Computed values

Task: estimate the SevenNet-0 (machine-learned potential) result for B₄N₂AsP(112̄0) surface (space group R3m, no. 160) (film 7.4 angstroms in thickness).
Answer: surface energy -0.16 J/m2

Q: What does LDA+U give for GaAlFeF₉ (space group P3m1, no. 156) (remark: doubtful: it includes the strain energy of another functional's geometry)?
A: The energy of mixing from FeAl2F9 and FeGa2F9 in the P-3m1 structure is 2.054 meV/atom.

Task: estimate the PET-MAD-S 1.6 (machine-learned potential) result for SnSiO₄(110) surface (space group I4₁/amd, no. 141) (film 4.6 angstroms in thickness).
Answer: surface energy 1.25 J/m2

Q: What does HSE06@PBE give for Zn₂CdMgS₄(112̄0) surface (space group P3m1, no. 156) (film 3.9 angstroms in thickness)?
A: The ionization energy is 7.08 eV.

Q: What does PBE+D3(BJ) give for 4H-plumbous iodide (space group P6₃mc, no. 186)?
A: The lattice constant a is 4.555 Å, the lattice constant c is 14.01 Å, the density is 6.081 g/cm³, the mean distance to the nearest neighbour is 3.240 Å and the mean spacing of the layers is 7.007 Å.
In the lab, it shows a = 4.557, c = 13.958 Å (Cd(OH)Cl type (C27)). In the lab, PbI2 (hexagonal, layered, P-3m1) shows a density of 6.2 g/cm³.

Q: What does MACE-MPA-0 (machine-learned potential) give for a P dopant on a N site (next to 3 Hf and 3 Zr) in Zr₂HfCN₂ (space group P3m1, no. 156) (1 out of 8)?
A: The substitution energy is 2.31 eV.

Task: estimate the LDA result for the (112̄0) facet of nickel monoaluminide (NiAl) (space group R3̄m, no. 166) (film 6.8 angstroms in thickness).
Answer: density of states within about 0.2 eV of the Fermi level 0.647 states/eV per atom

Task: estimate the r²SCAN result for the (110) surface of TlAs (space group F-43m) (9.0 Å film) (remark: doubtful: it includes the strain energy of another functional's geometry).
Answer: surface energy 0.36 J/m2